First-principles data

Formula & Case & Method & Remark & Result \\
\hline
In-Ga-Zn oxide (amorphous, 1:4:1 metal atomic ratio) & Ga atom (bonded to 4 O at 1.81 to 1.87 Å) (the highest in coupling of 3 such), quenched structure 6, no defects & DFT (r2SCAN) & such values missed their lab check; a learned potential made the glass & quadrupole coupling C_Q of ⁷¹Ga -7.1 MHz; field-gradient asymmetry η 0.74 \\
a-In-Ga-O (cation ratio In:Ga = 1:5) & Ga atom (bonded to 4 O; to 5 O without the defect; 2.36 Å from the defect) at an O vacancy with one H 2.9 Å away (charge -1; as H on metal; the missing O was bonded to 4 Ga; the metals nearest to the vacant site are Ga at 1.4 Å, Ga at 1.5 Å, Ga at 2.4 Å, Ga at 3.5 Å and Ga at 3.8 Å) & DFT (r2SCAN) & such values missed their lab check; a learned potential made the glass; metals trap two of the electrons, and in HSE06 such forms are almost never as stable as charge +1 & quadrupole coupling C_Q of ⁷¹Ga -15.7 MHz; field-gradient asymmetry η 0.09 \\
a-Ga-Zn-O (cation ratio Ga:Zn = 2:1) & Ga atom (bonded to 5 O; 3.92 Å from the defect) at interstitial H (charge -1; as a hydroxyl; nearest metals Ga at 2.5 Å, Ga at 2.5 Å, Ga at 2.6 Å, Ga at 3.0 Å and Ga at 3.1 Å) & LAK on r2SCAN geometries & such values missed their lab check; a learned potential made the glass; metals trap two of the electrons; includes a lasting rearrangement of the glass & quadrupole coupling C_Q of ⁷¹Ga 10.9 MHz \\
In-Ga-Zn oxide (amorphous, 2:3:1 metal atomic ratio) & Ga atom (bonded to 4 O at 1.81 to 1.91 Å), quenched structure 4, no defects & HSE06 on r2SCAN geometries & such values missed their lab check; a learned potential made the glass; the sign means little, as η is near 1 & quadrupole coupling C_Q of ⁷¹Ga 16.0 MHz \\
Ga$_{2}$O$_{3}$ (amorphous) & Ga atom (bonded to 4 O; to 5 O without the defect; 2.46 Å from the defect) at an O vacancy (charge +2; the missing O was bonded to 3 Ga; nearest metals Ga at 1.8 Å, Ga at 2.5 Å, Ga at 2.5 Å, Ga at 2.5 Å and Ga at 3.1 Å) & DFT (r2SCAN) & such values missed their lab check; a learned potential made the glass; includes a lasting rearrangement of the glass & quadrupole coupling C_Q of ⁷¹Ga 19.4 MHz; field-gradient asymmetry η 0.67 \\
amorphous In-Ga oxide (In:Ga = 1:2) & Ga atom (bonded to 5 O; to 4 O without the defect; 2.51 Å from the defect) at interstitial H (charge -1; as a hydroxyl; nearest metals Ga at 2.5 Å, Ga at 2.5 Å, Ga at 2.5 Å, Ga at 2.6 Å and In at 2.8 Å) & HSE06 on r2SCAN geometries & such values missed their lab check; a learned potential made the glass; metals trap two of the electrons, and in HSE06 such forms are almost never as stable as charge +1; includes a lasting rearrangement of the glass & quadrupole coupling C_Q of ⁷¹Ga 22.8 MHz \\
a-Ga-Zn-O (cation ratio Ga:Zn = 5:1) & Ga atom (bonded to 4 O at 1.80 to 1.87 Å) (the lower in coupling of 2 such), quenched structure 3, no defects & HSE06 on r2SCAN geometries & such values missed their lab check; a learned potential made the glass & quadrupole coupling C_Q of ⁷¹Ga -12.7 MHz \\